Computed values

Crystal & Functional & Remark & Single-path rate of place exchange between adatom and surface atom at 25 °C [s⁻¹] & Single-path rate of place exchange between adatom and surface atom at 100 °C [s⁻¹] & Single-path rate of place exchange between adatom and surface atom at 250 °C [s⁻¹] & Single-path rate of place exchange between adatom and surface atom at 400 °C [s⁻¹] \\
\hline
single W adatom on Mo(110) with 0.25 ML Pt substituted into the top layer & transition-state theory on RPBE with r2SCAN+rVV10's prefactor & not checked against measurements; the added element's arrangement is assumed; the prefactor is assumed, and may be tenfold off & 0.00023 & 0.37 & 1700 & 180000 \\